According to HISS, an O vacancy with 2 neighboring O replaced by 2 N, near the a-HfO₂/a-InGaZn₄O₇ interface (0.6 Å into the amorphous InGaZn4O7 from interface 1) (remark: one site in one model; a nearby site is lower; a lower state of another sort isn't counted; includes a wider rearrangement of the stack; a lower structure may be missing; the defect moves or rebonds away from this site; an unsure charge correction; not checked against measurements) has a passivation reaction energy (negative if exothermic) exchanging atoms with N2 molecules and O2 molecules (Fermi level at mid-gap of amorphous InGaZn4O7) of 4.98 eV.